Compound, Space group, System, Functional, Remark, Calculated band gap [eV], measured
Nb2Fe7, Fmmm, -, OFR2, -, 0.00, -
AgAuZnSiTe4, I-4, -, hybrid DFT (HSE06), -, 0.65, -
Sr3Sb2O8, R-3m, "(0001) biaxial strain, ε = -1%", DFT-PBEsol, -, 2.54, -
ferric vanadate, C2/m, -, hybrid DFT (HSE06), not the ground state, 2.12, "FeVO4 (phase I, P-1): band gap 2.1 eV"
indium germanate, Fd-3m, -, hybrid DFT (HSE06), -, 3.17, In2Ge2O7 (C2/m): band gap 4.43 eV
LuCuBi2 intermetallic, P4/nmm, lattice parameters set to LuCuSb2 values, SG4, -, 0.00, -
Mn5Co intermetallic, Amm2, -, hybrid DFT (HSE06), -, 0.00, -
KNa2Au3AsP, Cm, Cm order, TASK, -, 0.92, -
Cs2H2Te, C2/c, "(010) biaxial strain, ε = +1%", hybrid DFT (HSE06), -, 3.47, -
chromium manganese iodide CrMn2I6, C2/m, "(001) biaxial strain, ε = -0.5%", hybrid DFT (HSE06), -, 1.94, -
aluminum niobium oxide Al3NbO7, Pnma, -, mBEEF, -, 3.00, -
ordered SnS0.4Se0.4Te0.2, R3m, "(10-10) biaxial strain, ε = +1.6%", hybrid DFT (HSE06), -, 0.18, -